Calculated properties

| formula | system | method | remark | result |
|---|---|---|---|---|
| Ge dangling bond (backed by three Si) with added OH near the interface of SiO2 on relaxed Si0.75Ge0.25(001) | at a depth of 0.6 Å in the Si0.75Ge0.25 from interface 2 | r²SCAN | one site in one model; the site was built around H, so may be tight; a lower structure may be missing; the passivant doesn't stay bonded at the defect; the defect moves or rebonds away from this site; its rebonding leaves an atom further out short of a bond; its depth differs with its charge; not checked against measurements | binding energy (positive if bound) relative to a free OH radical, charge -1 before and after 2.42 eV |
| an N dangling bond (backed by three Ga) with added OH near the interface of Si3N4 on the polar faces of GaN | 1.0 Å into the GaN from interface 2, the N face, (000-1), of GaN against Si3N4 | HSE | one site in one model; the site was built around H, so may be tight; a lower structure may be missing; its depth differs with its charge; not checked against measurements | OH dissociation energy to the free OH radical, Fermi level at the valence-band edge of GaN 2.42 eV |